{"formula": "Fe4Ir", "sg": "I4/m", "case": "(110) surface, 4.6 Å film", "xc": "PET-OMat-S (machine-learned potential)", "surface energy [J/m2]": 2.54}
{"formula": "TaPt2Ni", "sg": "Pmmn", "case": "(100) surface, 4.4 Å film", "xc": "DFT (PBEsol)", "remark": "doubtful: the cell's symmetry or starting geometry may have kept it from a lower structure", "surface energy [J/m2]": 2.36}
{"formula": "(110) CaMgAuIn surface", "sg": "C2/m", "case": "4.1 Å film", "xc": "r2SCAN meta-GGA", "surface energy [J/m2]": 0.87}
{"formula": "(11-20) Cd4SnS4Se surface", "sg": "R3m", "case": "7.8 Å film", "xc": "DFT (PBEsol)", "surface energy [J/m2]": 0.52}
{"formula": "(100) HfRuPdGa surface", "sg": "I-4m2", "case": "8.4 Å film", "xc": "optB88-vdW", "remark": "doubtful: it includes the strain energy of another functional's geometry", "surface energy [J/m2]": 1.99}
{"formula": "LaSeO3F", "sg": "P21/m", "case": "(001) surface, 13.4 Å film", "xc": "SevenNet-l3i5+D3(BJ) (machine-learned potential)", "surface energy [J/m2]": 0.60}
{"formula": "(110) RbKNaSb surface", "sg": "F-43m", "case": "14.4 Å film", "xc": "HISS", "remark": "doubtful: it includes the strain energy of another functional's geometry", "surface energy [J/m2]": 0.23}
{"formula": "(001) TlFeBr4 surface", "sg": "Pnna", "case": "15.2 Å film", "xc": "DFT-LDA", "remark": "not the ground state; doubtful: it includes the strain energy of another functional's geometry", "surface energy [J/m2]": 0.13}